Calculated properties

Q: What does r²SCAN give for ZnO (P63mc) with S on 6.25% of the O sites (2.6×10²¹ cm⁻³) (periodic array of neutral dopants, at the undoped r2SCAN lattice, no spin-orbit coupling) (remark: not checked against measurements)?
A: The band velocity relative to the undoped band's (corrected for the array's band folding, conduction band, at the level that one electron per dopant would reach) is 1.01, the spectral weight kept by the unfolded band (conduction band, at the level that one electron per dopant would reach) is 92 %, the share of the band on S (conduction band, at the level that one electron per dopant would reach) is 2.8 % and the share of the band on the replaced atom before doping (conduction band, at the level that one electron per dopant would reach) is 3.7 %.

Task: estimate the TASK on r2SCAN geometries result for the Fd-3m silicon host with indium impurities at 3.12% occupancy of the Si site (1.5×10²¹ cm⁻³) (periodic dopants in the neutral charge state, lattice vectors of the r2SCAN-relaxed undoped host, spin-orbit effects omitted) (remark: not checked against measurements; the mass is rough, as the band is strongly mixed).
Answer: band velocity relative to the undoped band's (corrected for the array's band folding, at the Fermi surface) 0.99

Q: What does r²SCAN give for Ge-doped InP (F-43m, 3.1×10²⁰ cm⁻³, 1.56% of In sites substituted) (ordered doping with neutral centers, lattice parameters constrained to undoped r2SCAN+rVV10 values, excluding spin-orbit coupling) (remark: not checked against measurements; its carriers are neither clearly free nor bound)?
A: The band velocity relative to the undoped band's (corrected for the array's band folding, conduction band, at the level that one electron per dopant would reach) is 0.95, the spectral weight kept by the unfolded band (conduction band, at the level that one electron per dopant would reach) is 77 %, the share of the band on Ge (conduction band, at the level that one electron per dopant would reach) is 1.9 % and the share of the band on the replaced atom before doping (conduction band, at the level that one electron per dopant would reach) is 0.9 %.

Q: What does HSE06 on r2SCAN geometries give for the Fd-3m silicon host with antimony impurities at 3.12% occupancy of the Si site (1.5×10²¹ cm⁻³) (periodic dopants in the neutral charge state, lattice vectors of the r2SCAN-relaxed undoped host, spin-orbit effects omitted) (remark: not checked against measurements)?
A: The band velocity relative to the undoped band's (corrected for the array's band folding, at the Fermi surface) is 1.02, the spectral weight kept by the unfolded band (at the Fermi surface) is 98 %, the share of the band on Sb (at the Fermi surface) is 8.4 % and the share of the band on the replaced atom before doping (at the Fermi surface) is 3.1 %.

Q: What does r²SCAN give for R3m-phase InGaZnO4 doped on the Ga site at Zr/(Zr + Ga) = 25 at.% (3.1×10²¹ Zr atoms/cm³) (crystalline, Ga and Zn in distinct layers, ordered neutral dopants, lattice constants fixed at pristine r2SCAN values, SOC neglected) (remark: not checked against measurements)?
A: The band velocity relative to the undoped band's (corrected for the array's band folding, at the Fermi surface) is 1.03, the spectral weight kept by the unfolded band (at the Fermi surface) is 90 %, the share of the band on Zr (at the Fermi surface) is 1.7 % and the share of the band on the replaced atom before doping (at the Fermi surface) is 4.3 %.

Q: What does r²SCAN give for niobium-doped SnO2 (P42/mnm) with [Nb_Sn] = 5.7×10²⁰ cm⁻³ (2.08% of that sublattice) (periodic dopants in the neutral charge state, lattice vectors of the r2SCAN-relaxed undoped host, spin-orbit effects omitted) (remark: not checked against measurements; dopant states pin the Fermi level, so the carrier count is an estimate)?
A: The band velocity relative to the undoped band's (corrected for the array's band folding, conduction band, at the level that one electron per dopant would reach) is 0.97, the spectral weight kept by the unfolded band (conduction band, at the level that one electron per dopant would reach) is 97 %, the share of the band on Nb (conduction band, at the level that one electron per dopant would reach) is 0.4 % and the share of the band on the replaced atom before doping (conduction band, at the level that one electron per dopant would reach) is 1.1 %.

Q: What does TASK on r2SCAN geometries give for Si3Ge in the P-4m2 structure with 12.5% Te occupancy of the Ge sublattice (1.5×10²¹ cm⁻³) (ordered alloy, neutral dopants in a periodic supercell, undoped r2SCAN lattice parameters, without SOC) (remark: not checked against measurements)?
A: The band velocity relative to the undoped band's (corrected for the array's band folding, at the Fermi surface) is 0.96, the spectral weight kept by the unfolded band (at the Fermi surface) is 70 %, the share of the band on Te (at the Fermi surface) is 14 % and the share of the band on the replaced atom before doping (at the Fermi surface) is 4.5 %.

Q: What does TASK on r2SCAN geometries give for Al-doped SiGe (F-43m, 2.2×10²⁰ cm⁻³, 0.926% of Si sites substituted) (ordered alloy, neutral dopants in a periodic supercell, undoped r2SCAN lattice parameters, without SOC) (remark: not checked against measurements)?
A: The band velocity relative to the undoped band's (corrected for the array's band folding, at the Fermi surface) is 0.99, the spectral weight kept by the unfolded band (at the Fermi surface) is 95 %, the share of the band on Al (at the Fermi surface) is 0.9 % and the share of the band on the replaced atom before doping (at the Fermi surface) is 0.4 %.

Task: estimate the LAK on r2SCAN geometries result for GaN (space group P63mc) with 2.08% Se occupancy of the N sites (9.2×10²⁰ Se atoms per cm³) (periodic dopants in the neutral charge state, lattice vectors of the r2SCAN-relaxed undoped host, spin-orbit effects omitted) (remark: not checked against measurements).
Answer: band velocity relative to the undoped band's (corrected for the array's band folding, at the Fermi surface) 0.99, spectral weight kept by the unfolded band (at the Fermi surface) 95 %, share of the band on Se (at the Fermi surface) 0.6 % and share of the band on the replaced atom before doping (at the Fermi surface) 1.3 %

Task: estimate the HSE06 on r2SCAN geometries result for InAs (space group F-43m) doped with Cd to 1.1×10²¹ cm⁻³ (6.25% substitution of In) (ordered doping with neutral centers, lattice parameters constrained to undoped r2SCAN+rVV10 values, excluding spin-orbit coupling) (remark: not checked against measurements).
Answer: band velocity relative to the undoped band's (corrected for the array's band folding, at the Fermi surface) 1, spectral weight kept by the unfolded band (at the Fermi surface) 89 %, share of the band on Cd (at the Fermi surface) 3.9 % and share of the band on the replaced atom before doping (at the Fermi surface) 1.7 %

Q: What does TASK on r2SCAN geometries give for Si3Ge in the P-4m2 structure with 12.5% Bi occupancy of the Ge sublattice (1.5×10²¹ cm⁻³) (ordered alloy, neutral dopants in a periodic supercell, undoped r2SCAN lattice parameters, without SOC) (remark: not checked against measurements)?
A: The band velocity relative to the undoped band's (corrected for the array's band folding, at the Fermi surface) is 1.04, the spectral weight kept by the unfolded band (at the Fermi surface) is 87 %, the share of the band on Bi (at the Fermi surface) is 11 % and the share of the band on the replaced atom before doping (at the Fermi surface) is 4.5 %.

Q: What does r²SCAN give for InGaZnO4 (R3m) with Hf on 11.1% of the Ga sites (1.4×10²¹ cm⁻³) (crystal with Ga and Zn in separate layers, periodic array of neutral dopants, at the undoped r2SCAN lattice, no spin-orbit coupling) (remark: not checked against measurements)?
A: The band velocity relative to the undoped band's (corrected for the array's band folding, at the Fermi surface) is 0.99, the spectral weight kept by the unfolded band (at the Fermi surface) is 98 %, the share of the band on Hf (at the Fermi surface) is 1.1 % and the share of the band on the replaced atom before doping (at the Fermi surface) is 1.8 %.

Q: What does TASK on r2SCAN geometries give for Si-doped Ge (Fd-3m, 8.1×10²⁰ cm⁻³, 1.85 at.% substitutional Si) (periodically doped with neutral impurities, r2SCAN cell parameters from before doping, excluding SOC, CB edge read at the L point) (remark: not checked against measurements)?
A: The band velocity relative to the undoped band's (corrected for the array's band folding, conduction band, at the level that one electron per dopant would reach) is 1, the spectral weight kept by the unfolded band (conduction band, at the level that one electron per dopant would reach) is 99 %, the share of the band on Si (conduction band, at the level that one electron per dopant would reach) is 1.9 % and the share of the band on the replaced atom before doping (conduction band, at the level that one electron per dopant would reach) is 1.9 %.

Task: estimate the r²SCAN result for Hf-substituted ZnO (P63mc, Zn-site dopant fraction 6.25%, dopant concentration 2.6×10²¹ cm⁻³) (periodic dopants in the neutral charge state, lattice vectors of the r2SCAN-relaxed undoped host, spin-orbit effects omitted) (remark: not checked against measurements).
Answer: band velocity relative to the undoped band's (corrected for the array's band folding, at the Fermi surface) 0.98, spectral weight kept by the unfolded band (at the Fermi surface) 92 %, share of the band on Hf (at the Fermi surface) 3.5 % and share of the band on the replaced atom before doping (at the Fermi surface) 2.5 %

Task: estimate the r²SCAN result for Te-doped InAs (F-43m, 6.6×10²⁰ cm⁻³, 3.7% of As sites substituted) (ordered doping with neutral centers, lattice parameters constrained to undoped r2SCAN+rVV10 values, excluding spin-orbit coupling) (remark: not checked against measurements).
Answer: band velocity relative to the undoped band's (corrected for the array's band folding, at the Fermi surface) 1, spectral weight kept by the unfolded band (at the Fermi surface) 99 %, share of the band on Te (at the Fermi surface) 1.7 % and share of the band on the replaced atom before doping (at the Fermi surface) 1.4 %

Task: estimate the HSE06 on r2SCAN geometries result for SnO2:W (P42/mnm, 4.17% of the Sn sublattice, [W] = 1.1×10²¹ cm⁻³) (periodic dopants in the neutral charge state, lattice vectors of the r2SCAN-relaxed undoped host, spin-orbit effects omitted) (remark: not checked against measurements; dopant states pin the Fermi level, so the carrier count is an estimate).
Answer: band velocity relative to the undoped band's (corrected for the array's band folding, conduction band, at the level that 0.5 electrons per dopant would reach) 0.98, spectral weight kept by the unfolded band (conduction band, at the level that 0.5 electrons per dopant would reach) 97 %, share of the band on W (conduction band, at the level that 0.5 electrons per dopant would reach) 0.5 % and share of the band on the replaced atom before doping (conduction band, at the level that 0.5 electrons per dopant would reach) 2.4 %